{"formula": "hexagonal Fe₂Ga", "sg": "#180", "xc": "DFT (r2SCAN)", "density [g/cm³]": 8.01, "energy above competing phases [meV/atom]": 38, "cohesive energy [eV/atom]": 4.14, "states at Fermi level [per eV per atom]": 0.29}
{"formula": "orthorhombic LiTiO₂", "sg": "#59", "xc": "DFT (r2SCAN)", "density [g/cm³]": 3.99, "energy above competing phases [meV/atom]": 42, "cohesive energy [eV/atom]": 5.82, "states at Fermi level [per eV per atom]": 0.24, "experimental value": "LiTiO2 (Fm-3m): density 3.8 g/cm³ (powder, cubic, disordered Li and Ti)"}
{"formula": "LuBiCl6", "sg": "C2", "xc": "DFT-PBEsol", "density [g/cm³]": 3.82, "energy above competing phases [meV/atom]": -1}
{"formula": "rhombohedral PbRe₂O₆", "sg": "#166", "xc": "r²SCAN+rVV10", "density [g/cm³]": 9.70, "energy above competing phases [meV/atom]": 10, "cohesive energy [eV/atom]": 5.68, "states at Fermi level [per eV per atom]": 0.25}
{"formula": "tetragonal HgGaAlGeAs₄", "sg": "#113", "xc": "DFT (r2SCAN)", "density [g/cm³]": 5.80, "energy above competing phases [meV/atom]": 35, "cohesive energy [eV/atom]": 3.04}
{"formula": "tetragonal Zn₂SnON₂", "sg": "#119", "xc": "DFT (r2SCAN)", "density [g/cm³]": 6.30, "energy above competing phases [meV/atom]": 15, "cohesive energy [eV/atom]": 3.69}
{"formula": "tetragonal AgAuZn₂", "sg": "#123", "xc": "DFT (r2SCAN)", "density [g/cm³]": 11.63, "energy above competing phases [meV/atom]": 19, "cohesive energy [eV/atom]": 2.45, "states at Fermi level [per eV per atom]": 0.23}
{"formula": "tetragonal ScMn₂Ge₂", "sg": "#139", "xc": "DFT (r2SCAN)", "density [g/cm³]": 5.99, "energy above competing phases [meV/atom]": 36, "cohesive energy [eV/atom]": 4.09, "states at Fermi level [per eV per atom]": 0.67}
{"formula": "triclinic ordered Hf₀.₅Ti₀.₅NbO₃N", "sg": "#2", "xc": "DFT (r2SCAN)", "density [g/cm³]": 6.88, "energy above competing phases [meV/atom]": 35, "cohesive energy [eV/atom]": 6.95}
{"formula": "hexagonal Tc₆IrSi", "sg": "#174", "xc": "DFT (r2SCAN)", "density [g/cm³]": 12.03, "cohesive energy [eV/atom]": 6.37, "states at Fermi level [per eV per atom]": 0.639}
{"formula": "trigonal BeHfN₂", "sg": "#156", "xc": "DFT (r2SCAN)", "density [g/cm³]": 8.61, "energy above competing phases [meV/atom]": 154, "cohesive energy [eV/atom]": 6.38}
{"formula": "rhombohedral Sn₃Se₄", "sg": "#166", "xc": "optB86b-vdW", "density [g/cm³]": 6.04, "energy above competing phases [meV/atom]": 8, "states at Fermi level [per eV per atom]": 0.41}
{"formula": "triclinic Bi₂Nb₃Te₅", "sg": "#1", "xc": "r²SCAN+rVV10", "density [g/cm³]": 7.49, "energy above competing phases [meV/atom]": 180, "cohesive energy [eV/atom]": 4.06, "states at Fermi level [per eV per atom]": 0.35}
{"formula": "monoclinic W₃Si₂O₁₂", "sg": "#15", "xc": "r²SCAN+U", "density [g/cm³]": 4.94, "energy above competing phases [meV/atom]": 76}
{"formula": "monoclinic IrTe₂", "sg": "#10", "xc": "DFT (LDA)", "density [g/cm³]": 10.64, "energy above competing phases [meV/atom]": 13, "states at Fermi level [per eV per atom]": 0.40, "experimental value": "IrTe2 (P-3m1): density 10.3 g/cm³ (X-ray density)"}
{"formula": "monoclinic TlPO₃", "sg": "#14", "xc": "DFT (r2SCAN)", "density [g/cm³]": 5.74, "cohesive energy [eV/atom]": 4.78}
{"formula": "ZnSi7As2", "sg": "I-4m2", "xc": "r²SCAN+rVV10", "density [g/cm³]": 3.33, "energy above competing phases [meV/atom]": 24, "cohesive energy [eV/atom]": 4.24}
{"formula": "CsDySb2Te5", "sg": "Pnma", "xc": "r²SCAN+rVV10", "density [g/cm³]": 5.94, "energy above competing phases [meV/atom]": 37}
{"formula": "orthorhombic Be₈GeSi₂As₂Se₇", "sg": "#31", "xc": "DFT (r2SCAN)", "density [g/cm³]": 4.16, "energy above competing phases [meV/atom]": 26, "cohesive energy [eV/atom]": 4.04}
{"formula": "hexagonal Ta₄V₅Cr₃", "sg": "#187", "xc": "DFT (r2SCAN)", "density [g/cm³]": 10.85, "energy above competing phases [meV/atom]": 42, "cohesive energy [eV/atom]": 5.55, "states at Fermi level [per eV per atom]": 0.50}
{"formula": "hexagonal NaLi₂C₁₂", "sg": "#191", "xc": "DFT (r2SCAN)", "density [g/cm³]": 2.29, "energy above competing phases [meV/atom]": 57, "cohesive energy [eV/atom]": 6.34, "states at Fermi level [per eV per atom]": 0.16}
{"formula": "V3WRe", "sg": "I4mm", "xc": "DFT (r2SCAN)", "density [g/cm³]": 12.48, "energy above competing phases [meV/atom]": 16, "cohesive energy [eV/atom]": 6.16, "states at Fermi level [per eV per atom]": 0.54}
{"formula": "monoclinic Mg₂IrTcO₆", "sg": "#14", "xc": "DFT (r2SCAN)", "density [g/cm³]": 7.08, "cohesive energy [eV/atom]": 5.28, "states at Fermi level [per eV per atom]": 0.199}
{"formula": "rhombohedral Mg₂MnTi₃O₈", "sg": "#166", "xc": "DFT (r2SCAN)", "density [g/cm³]": 4.07, "energy above competing phases [meV/atom]": 33, "cohesive energy [eV/atom]": 6.10, "states at Fermi level [per eV per atom]": 0.21}
{"formula": "monoclinic HgSn₂Se₃", "sg": "#12", "xc": "r²SCAN+rVV10", "density [g/cm³]": 7.04, "cohesive energy [eV/atom]": 2.96, "states at Fermi level [per eV per atom]": 0.052}
{"formula": "tetragonal TaOBr₃", "sg": "#139", "xc": "DFT (r2SCAN)", "density [g/cm³]": 4.14, "energy above competing phases [meV/atom]": 13, "cohesive energy [eV/atom]": 4.61}
{"formula": "triclinic Ti₃Nb₃W₂O₁₆", "sg": "#2", "xc": "optB86b-vdW", "density [g/cm³]": 6.43, "states at Fermi level [per eV per atom]": 0.595}
{"formula": "TaF3", "sg": "Immm", "xc": "r²SCAN+rVV10", "density [g/cm³]": 8.02, "energy above competing phases [meV/atom]": 312, "cohesive energy [eV/atom]": 5.55}
{"formula": "tetragonal Na₃Au₂", "sg": "#136", "xc": "DFT (r2SCAN)", "density [g/cm³]": 6.61, "energy above competing phases [meV/atom]": 29, "cohesive energy [eV/atom]": 2.31, "states at Fermi level [per eV per atom]": 0.25}
{"formula": "K2CdSnTe4", "sg": "I-4", "xc": "DFT (r2SCAN)", "density [g/cm³]": 4.23, "cohesive energy [eV/atom]": 2.63}
{"formula": "tetragonal AgZn₂AlTe₄", "sg": "#121", "xc": "DFT (r2SCAN)", "density [g/cm³]": 5.44, "energy above competing phases [meV/atom]": 5, "cohesive energy [eV/atom]": 2.81}
{"formula": "trigonal CaZn₃BiSb₂Te", "sg": "#164", "xc": "DFT (r2SCAN)", "density [g/cm³]": 5.90, "energy above competing phases [meV/atom]": 60, "cohesive energy [eV/atom]": 2.47}